{"compound": "gaseous Se(OiPr)2", "system": "name: diisopropoxoselenium", "method": "binary-encounter-Bethe (BEB) theory on Hartree-Fock orbitals with an ωB97M-V threshold", "remark": "not checked against measurements", "total electron-impact ionization cross section Q_ion(70 eV) [Å²]": 22.0, "total electron-impact ionization cross section Q_ion(100 eV) [Å²]": 21.7, "total electron-impact ionization cross section Q_ion(200 eV) [Å²]": 17.4, "total electron-impact ionization cross section Q_ion(500 eV) [Å²]": 10.3, "total electron-impact ionization cross section Q_ion(1000 eV) [Å²]": 6.28}
{"compound": "ZnSe (zinc selenide)", "system": "Si-for-Zn substitution, defects of charge +2 at 1×10²⁰ cm⁻³, 300 K, single-mode relaxation time approximation, no scattering by free electrons or holes", "method": "HSE06 (partly with r2SCAN force constants) + T-matrix and Boltzmann transport", "remark": "the same calculation in r2SCAN missed its lab check on dopants that give free carriers; the defect's scattering is probably a little low", "phonon frequency at 50% cumulative lattice thermal conductivity [THz]": 1.2, "phonon mean-free-path threshold below which 50% of heat conduction occurs [nm]": 160}
{"compound": "non-crystalline Hf2Si2O5N2", "system": "reaction Hf-O + HBr → Hf-Br + H-O of one molecule with one Hf-O bond, lowest located in a site search for this bond type", "method": "PBE0-D3(BJ) on r2SCAN+rVV10 geometries", "remark": "barely checked against measurements; a learned potential made the glass; probably about 0.2 eV too low, to judge by coupled cluster on molecules; the search is unsure in glasses with a metal; the molecule may have easier ways to react; the attacked bond doesn't fully break", "relative TS energy ΔETS (w.r.t. the gas-phase reactant and guest-free glass) [eV]": 0.48}
{"compound": "bond-breaking step N2O* → NO* + nitrogen adatom on molybdenum (110) with a preadsorbed CH2CHCHCH2 density of 1.8 nm⁻²", "system": "1.12 nm² of surface per periodic cell", "method": "harmonic transition-state theory on RPBE//rev-vdW-DF2", "remark": "the layer rearranges into a higher form than its reference, and a lower one may exist; an adsorbed state may be short-lived; it may split as it lands; the layer has a lower arrangement that the search missed", "log10 kf(200 °C) in s⁻¹": 8.7, "log10 kf(300 °C) in s⁻¹": 9.5, "log10 kf(400 °C) in s⁻¹": 10.0}
{"compound": "gas-phase dissociation dmap⁺ (rearranged) → CH2NMe2⁺ + MeCHO", "system": "parent molecule: 1-dimethylamino-2-propoxyl radical", "method": "ωB97M-V//ωB97X-D3(BJ)", "remark": "not checked against measurements", "0 K dissociation energy [eV]": 1.18}
{"compound": "bare monoclinic HfO2(-111)", "system": "reaction AlMe2* → AlMe* + Me* (further dissociation; following AlMe3 → AlMe2* + Me*; the grafted Al is bonded to two O of the surface), 1.31 nm² cell", "method": "HSE06-D3(BJ)//r2SCAN+rVV10", "remark": "not checked against measurements", "ΔEr [eV]": 0.89, "reaction energy (to the product, at the best site found) [eV]": 0.72}
{"compound": "an adlayer of atomic I on Al-terminated D023-ZrAl3(110)", "system": "1.47 nm² cell", "method": "RPBE//rev-vdW-DF2", "remark": "not checked against measurements", "ΔEf per adsorbate at 0.7 nm^-2 vs. I2(g), mean [eV]": -1.69, "ΔEf per adsorbate at 2.0 nm^-2 vs. I2(g), mean [eV]": -1.70, "ΔEf per adsorbate at 2.7 nm^-2 vs. I2(g), mean [eV]": -1.55, "ΔEf per adsorbate at 4.1 nm^-2 vs. I2(g), mean [eV]": -1.46, "ΔEf per adsorbate at 4.8 nm^-2 vs. I2(g), mean [eV]": -1.37, "ΔEf per adsorbate at 5.4 nm^-2 vs. I2(g), mean [eV]": -1.26}
{"compound": "zinc-blende ZnS", "system": "Pb-for-Zn substitution, total spin moment of 0 μB in the +2 charge state and 1 μB in the +1 charge state", "method": "r2SCAN", "mass-weighted structural difference ΔQ = (Σ mi ΔR_i²)^½ between charge states +2 and +1 [amu^½ Å]": 1.91, "maximum atomic displacement between charge states +2 and +1 [Å]": 0.12}
{"compound": "NH2/NH-terminated β-Si3N4(0001) (6.0 NH2 nm⁻², 6.0 NH nm⁻²)", "system": "band of the symmetric C-H stretch of CH3 bonded to O (2 modes per cell) at the reacting site after the step N-H* + Si(nPr)(OMe)3 → N-Si(nPr)(OMe)2* + MeOH, cell covering 1.5 square nanometres", "method": "rev-vdW-DF2", "remark": "such values missed their lab check in r2SCAN+rVV10; the product may have lower forms", "intensity-weighted average harmonic wavenumber [cm^-1]": 2901}
{"compound": "the gas-phase protolysis Si(CH3)3(N(CH3)2) + CH3SH → Si(CH3)3(SCH3) + HN(CH3)2", "method": "ωB97X-D3(BJ)", "Si-S distance (new bond, first product) [Å]": 2.14, "BO_Mayer(Si–S) of the new bond in product 1": 1.10, "Hirshfeld atomic charge of silicon in product 1 [e]": 0.35, "H-N distance (new bond, second product) [Å]": 1.01, "Mayer bond order of the new H-N bond in the second product": 0.98}
{"compound": "clean W(110)", "system": "C atom (bonded to 3 H and C; one of 2 alike) of intact adsorbed iPrOH, adsorbate coverage of 0.88 per nm²", "method": "RPBE ΔSCF on r2SCAN+rVV10 geometries", "remark": "not checked against measurements; the hole is probably overscreened in this small cell", "core-level C 1s binding-energy shift (relative to C bonded to 3 H and C in gaseous iPrOH, a mean over 2 such atoms, after adding the adsorbate-free surface's work function) [eV]": -0.50}
{"compound": "cubic C (carbon)", "space_group": "Fd-3m", "system": "complex formed by S on a lattice site and Si on a lattice site, charge -1, spin 1/2, about Cs symmetry, nucleus: S with 3 C at 1.72 to 1.97 Å and 1 Si at 1.93 Å, part of the defect, 1.97 Å from the atom with the most spin", "method": "r2SCAN on HSE06 geometries", "³³S NQCC [MHz]": -20.2, "spin-up minus spin-down electron count in the atom's Voronoi cell [electrons]": 0.238}